Calculated properties

According to harmonic transition-state theory on RPBE//rev-vdW-DF2, the reaction SiCl4* → SiCl3* + Cl* on Si-terminated C54-TiSi2(111) precovered with 5.9 I per nm² (1.36 nm² cell) (remark: the layer has a lower arrangement that the search missed; the barrier may be too high, as the path starts above the reactants' lowest state; the layer rearranges into a higher form than its reference, and a lower one may exist; DFT didn't follow the whole path; may be too fast, as any rise to the separated fragments isn't counted) has a common logarithm of the reaction probability per surface collision from the gas phase at 300 °C, layer blocking not included of -30.6. At the r²SCAN ΔSCF on r²SCAN+rVV10 geometries level, an N atom (in C6H18N3Sn; bonded to 2 C and Sn, and to Hf of the surface; one of 2 alike) of the adsorbed product of the step O-H* + Sn(NMe2)4 → O-Sn(NMe2)3* + HNMe2 on monoclinic HfO2(-111) hydroxylated to 2.3 bridged and 2.3 terminal OH groups/nm² (adsorption density 0.76 nm⁻²) (remark: its lab check passed, but had no case like this; the product may have lower forms) shows a N 1s BE (vs. E_vac of the adsorbate-free surface, one-point calibration to experiment) of 403.43 eV. According to r²SCAN molecular dynamics, the recoil ejection of OH from the surface of hydroxylated monoclinic ZrO2 (001) surface with a bridging-OH density of 7.5 nm⁻² (T = 0 K, supercell area 1.07 nm², one trajectory following a 7.275 eV outward normal recoil of the whole OH species, with its O atom 0.48 Å deeper than the topmost atom and 2 O–Zr bonds to the surface) has an out-of-plane translational kinetic energy of the OH group at time 62.1 fs of 1.21 eV. According to r²SCAN on HSE06 geometries, a nearest-neighbor V_O–N_O pair in bixbyite Y2O3 (charge 0, spin 1/2, about C1 symmetry, nucleus: Y with 4 O at 2.19 to 2.38 Å and 1 N at 2.20 Å, 3.71 Å from the atom with the most spin) (remark: hardly checked against measurements for such a metal; the orbital term is left out, and may be large; the isotropic part lacks core polarization) has a ⁸⁹Y isotropic hyperfine coupling constant of -14.6 MHz and an A_dip(⁸⁹Y) (A∥ = A_iso + 2A_dip) of -4.06 MHz.